crystal	space group	case	functional	remark	result
tetragonal Ti2Ir	I4/mcm, no. 140	-	PET-OMAD-S (machine-learned potential)	-	second-order elastic constant C44 32.19 GPa; Poisson's ratio from the Hill-averaged bulk and shear moduli 0.445
rhombohedral Ti3MoCo4	R-3m, no. 166	-	EAM (force field)	-	second-order elastic constant C44 36.21 GPa; Poisson's ratio from the Hill-averaged bulk and shear moduli 0.366; vL (polycrystal) 5.222 km s⁻¹; transverse wave speed cT in a polycrystalline solid 2.401 km s⁻¹; ΘD (elastic) 333.9 K
trigonal Ta3WSi2C6	P3m1, no. 156	-	MACE-MPA-0 (machine-learned potential)	-	second-order elastic constant C44 41.55 GPa; Poisson's ratio from the Hill-averaged bulk and shear moduli 0.363; vL (polycrystal) 5.253 km s⁻¹; transverse wave speed cT in a polycrystalline solid 2.436 km s⁻¹; ΘD (elastic) 350.5 K
tetragonal HfNb2N	P4/nmm, no. 129	-	r2SCAN	-	second-order elastic constant C44 45.31 GPa; Poisson's ratio from the Hill-averaged bulk and shear moduli 0.368; vL (polycrystal) 5.228 km s⁻¹; transverse wave speed cT in a polycrystalline solid 2.390 km s⁻¹; ΘD (elastic) 324.5 K
tetragonal Ba3EuTi4O10	I4/mmm, no. 139	-	MACE-MPA-0 (machine-learned potential)	-	second-order elastic constant C44 51.21 GPa; Poisson's ratio from the Hill-averaged bulk and shear moduli 0.285; vL (polycrystal) 5.810 km s⁻¹; transverse wave speed cT in a polycrystalline solid 3.188 km s⁻¹; ΘD (elastic) 431.4 K
rhombohedral CdBiSeS	R3m, no. 160	-	PET-OMat-S (machine-learned potential)	-	second-order elastic constant C44 17.00 GPa; Poisson's ratio from the Hill-averaged bulk and shear moduli 0.407; vL (polycrystal) 3.011 km s⁻¹; transverse wave speed cT in a polycrystalline solid 1.193 km s⁻¹; ΘD (elastic) 136.6 K
Mn6CN2	P-31m	-	PET-OMat-S (machine-learned potential)	-	second-order elastic constant C44 106.5 GPa; Poisson's ratio from the Hill-averaged bulk and shear moduli 0.233; vL (polycrystal) 6.007 km s⁻¹; transverse wave speed cT in a polycrystalline solid 3.546 km s⁻¹; ΘD (elastic) 546.6 K
tetragonal Ti2FePtCo2Al2	P-4m2, no. 115	-	SevenNet-l3i5 (machine-learned potential)	-	second-order elastic constant C44 75.15 GPa; Poisson's ratio from the Hill-averaged bulk and shear moduli 0.371; vL (polycrystal) 5.541 km s⁻¹; transverse wave speed cT in a polycrystalline solid 2.512 km s⁻¹; ΘD (elastic) 357.7 K
Cs3FeO4	I4/mmm	-	PET-OMat-S (machine-learned potential)	-	second-order elastic constant C44 3.43 GPa; Poisson's ratio from the Hill-averaged bulk and shear moduli 0.358
cubic IrAgZnGa	F-43m, no. 216	at the lattice parameters of IrRhZnGa	PBEsol	-	second-order elastic constant C44 116.1 GPa; Poisson's ratio from the Hill-averaged bulk and shear moduli 0.413
tetragonal BaYMn4P4	P4/mmm, no. 123	-	HSE06	doubtful	second-order elastic constant C44 19.63 GPa; Poisson's ratio from the Hill-averaged bulk and shear moduli 0.268; vL (polycrystal) 4.575 km s⁻¹; transverse wave speed cT in a polycrystalline solid 2.575 km s⁻¹; ΘD (elastic) 315.1 K
tetragonal Cs2MgGeS4	I-42m, no. 121	-	PET-MAD-S 1.6 (machine-learned potential)	-	second-order elastic constant C44 8.77 GPa; Poisson's ratio from the Hill-averaged bulk and shear moduli 0.279; vL (polycrystal) 3.545 km s⁻¹; transverse wave speed cT in a polycrystalline solid 1.962 km s⁻¹; ΘD (elastic) 211.7 K
tetragonal SrNbPS2	P4/mmm, no. 123	-	SevenNet-l3i5 (machine-learned potential)	-	second-order elastic constant C44 9.92 GPa; Poisson's ratio from the Hill-averaged bulk and shear moduli 0.366; vL (polycrystal) 5.439 km s⁻¹; transverse wave speed cT in a polycrystalline solid 2.502 km s⁻¹; ΘD (elastic) 294.9 K
Zn4S2SeTe	P3m1	-	Stillinger-Weber (force field)	-	second-order elastic constant C44 29.46 GPa; Poisson's ratio from the Hill-averaged bulk and shear moduli 0.332; vL (polycrystal) 5.498 km s⁻¹; transverse wave speed cT in a polycrystalline solid 2.758 km s⁻¹; ΘD (elastic) 323.9 K
B2 MgLa	-	-	PBEsol	-	second-order elastic constant C44 38.69 GPa; Poisson's ratio from the Hill-averaged bulk and shear moduli 0.261
trigonal ordered Cs0.5Rb0.5CuSb0.5P0.5	P-3m1, no. 164	-	PET-OMat-S (machine-learned potential)	-	second-order elastic constant C44 10.26 GPa; Poisson's ratio from the Hill-averaged bulk and shear moduli 0.397
cubic CoCu7	Fm-3m, no. 225	-	PBEsol	not the ground state	second-order elastic constant C44 98.63 GPa; largest on-site spin moment 1.017 Bohr magnetons; Poisson's ratio from the Hill-averaged bulk and shear moduli 0.337; vL (polycrystal) 5.235 km s⁻¹; transverse wave speed cT in a polycrystalline solid 2.594 km s⁻¹; ΘD (elastic) 387.6 K
rhombohedral Cu3NO3Se	R3c, no. 161	-	PBEsol	-	second-order elastic constant C44 6.20 GPa
tetragonal AgBGeO4	I-4, no. 82	-	MACE-MPA-0+D3(BJ) (machine-learned potential)	-	second-order elastic constant C44 24.30 GPa; Poisson's ratio from the Hill-averaged bulk and shear moduli 0.373; vL (polycrystal) 5.644 km s⁻¹; transverse wave speed cT in a polycrystalline solid 2.541 km s⁻¹; ΘD (elastic) 370.5 K
tetragonal Ti3Cu5Al2	P4/mmm, no. 123	-	SevenNet-0 (machine-learned potential)	-	second-order elastic constant C44 41.47 GPa; Poisson's ratio from the Hill-averaged bulk and shear moduli 0.429
trigonal ordered Cd0.5Zn0.5Se0.75Te0.25	P3m1, no. 156	-	Stillinger-Weber (force field)	-	second-order elastic constant C44 23.80 GPa; Poisson's ratio from the Hill-averaged bulk and shear moduli 0.301; vL (polycrystal) 4.134 km s⁻¹; transverse wave speed cT in a polycrystalline solid 2.206 km s⁻¹; ΘD (elastic) 246.3 K
MoCo4Al5	P4/mmm	-	r2SCAN	-	second-order elastic constant C44 149.8 GPa; Poisson's ratio from the Hill-averaged bulk and shear moduli 0.260; vL (polycrystal) 7.295 km s⁻¹; transverse wave speed cT in a polycrystalline solid 4.152 km s⁻¹; ΘD (elastic) 600.0 K
tetragonal WMo4Al3	I4/mcm, no. 140	-	PET-MAD-S 1.6 (machine-learned potential)	-	second-order elastic constant C44 94.05 GPa; Poisson's ratio from the Hill-averaged bulk and shear moduli 0.262; vL (polycrystal) 6.251 km s⁻¹; transverse wave speed cT in a polycrystalline solid 3.549 km s⁻¹; ΘD (elastic) 473.1 K
rhombohedral ordered Na2.5Li0.5Sb0.5As0.5	R3m, no. 160	-	PET-OMat-S (machine-learned potential)	-	second-order elastic constant C44 4.27 GPa; Poisson's ratio from the Hill-averaged bulk and shear moduli 0.321; vL (polycrystal) 3.364 km s⁻¹; transverse wave speed cT in a polycrystalline solid 1.726 km s⁻¹; ΘD (elastic) 193.1 K
rhombohedral BaPt4O8	R-3m, no. 166	-	SevenNet-l3i5 (machine-learned potential)	-	second-order elastic constant C44 17.66 GPa; Poisson's ratio from the Hill-averaged bulk and shear moduli 0.278; vL (polycrystal) 3.630 km s⁻¹; transverse wave speed cT in a polycrystalline solid 2.013 km s⁻¹; ΘD (elastic) 262.0 K
hexagonal BaAl2Fe2O7	P63/m, no. 176	at a pressure of 4.5 GPa	PBEsol	-	second-order elastic constant C44 65.46 GPa; largest on-site spin moment 3.909 Bohr magnetons; Poisson's ratio from the Hill-averaged bulk and shear moduli 0.321; vL (polycrystal) 7.282 km s⁻¹; transverse wave speed cT in a polycrystalline solid 3.737 km s⁻¹; ΘD (elastic) 541.8 K
tetragonal MnFe3PtNi3	P-4m2, no. 115	-	PET-OMat-S (machine-learned potential)	-	second-order elastic constant C44 172.1 GPa; Poisson's ratio from the Hill-averaged bulk and shear moduli 0.275; vL (polycrystal) 5.935 km s⁻¹; transverse wave speed cT in a polycrystalline solid 3.305 km s⁻¹; ΘD (elastic) 490.1 K
tetragonal Nb7Si	I4/mmm, no. 139	-	MACE-MPA-0 (machine-learned potential)	-	second-order elastic constant C44 24.18 GPa; Poisson's ratio from the Hill-averaged bulk and shear moduli 0.423; vL (polycrystal) 5.362 km s⁻¹; transverse wave speed cT in a polycrystalline solid 1.956 km s⁻¹; ΘD (elastic) 255.3 K
hexagonal TlBr2I	P63/mmc, no. 194	-	PBEsol	-	second-order elastic constant C44 -0.48 GPa
rhombohedral SrB2PbSe6	R-3, no. 148	-	MACE-MPA-0 (machine-learned potential)	-	second-order elastic constant C44 6.35 GPa; Poisson's ratio from the Hill-averaged bulk and shear moduli 0.406; vL (polycrystal) 2.802 km s⁻¹; transverse wave speed cT in a polycrystalline solid 1.114 km s⁻¹; ΘD (elastic) 123.0 K
CoPt2In3	P-3m1	-	r2SCAN	doubtful: the cell is unstable against strain in DFT	second-order elastic constant C44 21.48 GPa; Poisson's ratio from the Hill-averaged bulk and shear moduli 0.407; vL (polycrystal) 3.574 km s⁻¹; transverse wave speed cT in a polycrystalline solid 1.413 km s⁻¹; ΘD (elastic) 184.1 K
rhombohedral BSiPN4	R3, no. 146	-	PET-OMat-S (machine-learned potential)	-	second-order elastic constant C44 43.96 GPa; Poisson's ratio from the Hill-averaged bulk and shear moduli 0.301; vL (polycrystal) 11.51 km s⁻¹; transverse wave speed cT in a polycrystalline solid 6.143 km s⁻¹; ΘD (elastic) 893.8 K